## Ni_5 cluster adsorbed on the α-cristobalite SiO2(101) surface at a coverage of 4.9 single silanols/nm²
r2SCAN+rVV10 results
remark: this method missed its lab check; reactions weren't searched for, so a lower one may exist
energy of the configuration with broken surface bonds relative to the lowest-energy intact one: -0.15 eV

## amorphous Ga-Zn oxide (Ga:Zn = 5:1), O atom (bonded to 3 Ga; 2.78 Å from the defect) at interstitial H (charge -1; as H on metal; nearest metals Ga at 1.7 Å, Ga at 2.0 Å, Ga at 2.5 Å, Zn at 2.9 Å and Ga at 3.1 Å)
HSE06 on r2SCAN geometries results
remark: such values missed their lab check; a learned potential made the glass; usually not the lowest form at this charge
¹⁷O NMR quadrupolar coupling parameter C_Q: 6.32 MHz

## rutile-phase TiO2 containing 2 Y in place of Ti and 1 vacant O site per 8 formula units, (101) film strained to lattice-match MoO2, minimum-energy configuration among those sampled, P1 space group, ideal rutile coordinate system
PBEsol on r2SCAN+rVV10 geometries results
remark: this method missed its lab check
optical dielectric constant ε_opt (E ∥ a): 5.21
b-axis optical permittivity: 5.41
high-frequency dielectric constant along c: 5.89

## amorphous indium gallium oxide with an atomic In:Ga ratio of 1:1, O atom (bonded to 2 In and 1 Ga at 1.82 to 2.11 Å), melt-quench model no. 4, without defects
r2SCAN results
remark: such values missed their lab check; a learned potential made the glass
¹⁷O NMR quadrupolar coupling parameter C_Q: 4.24 MHz
asymmetry ηQ of the quadrupole coupling tensor: 0.52

## MoO(CH3)F3 adsorbate on Mo(110)
rev-vdW-DF2 results
remark: some starts fell apart, so it may be short-lived
minimum Mo-Mo bond length between adsorbate and surface: 2.59 Å
minimum bond length from adsorbed-species carbon to surface molybdenum: 2.49 Å
minimum bond length from adsorbed-species hydrogen to surface molybdenum: 2.05 Å
minimum bond length from adsorbed-species fluorine to surface molybdenum: 2.09 Å
minimum bond length from adsorbed-species oxygen to surface molybdenum: 2.06 Å
intramolecular Mo–C bond length of the adsorbed species: 2.17 Å

## amorphous In-Ga-Zn-O (In:Ga:Zn = 1:3:6), H atom (neighbours Zn at 1.62 Å (which has 3 O), Zn at 1.89 Å (4 O); nearest O at 2.65 and 2.88 Å) at an O vacancy holding one H (charge 0; as H on metal; the missing O was bonded to 2 Ga and 2 Zn; nearest metals Zn at 1.8 Å, Zn at 2.2 Å, Ga at 2.7 Å, Ga at 3.1 Å and Ga at 3.4 Å)
r2SCAN results
remark: not checked against measurements; a learned potential made the glass; this form is never the stable one in HSE06
Fermi contact term of the ¹H hyperfine interaction: 5 MHz
¹H hyperfine interaction along the principal axis of weakest coupling: 4.2 MHz
principal value of A(¹H) with the second-largest magnitude: 4.4 MHz
principal ¹H hyperfine coupling constant of greatest magnitude: 6.3 MHz

## Ca-doped tetragonal (P42/nmc) HfO2 with Ca on 6.25% of cation sites and compensating vacancies on 3.12% of O sites, σ = 0, single SQS configuration, Hf30Ca2O62
LDA results
remark: not checked against measurements; the tetragonal cell is distorted, and is tetragonal only on average
pseudocubic short-axis length: 5.042 Å
middle pseudocubic lattice parameter: 5.044 Å
longest edge of the pseudocubic cell: 5.078 Å

## elemental tantalum (Ta) (#229), Cl interstitial (Cl_{i}), HCl/H2 atmosphere at 1 bar per gas, in the absence of compound formation
RPBE on rescaled r2SCAN geometries results
remark: not checked against measurements
base-10 logarithm of the solid solubility of chlorine at 100 °C in atoms per matrix atom: -46.2
base-10 logarithm of the solid solubility of chlorine at 400 °C in atoms per matrix atom: -27.8
base-10 logarithm of the solid solubility of chlorine at 800 °C in atoms per matrix atom: -19.2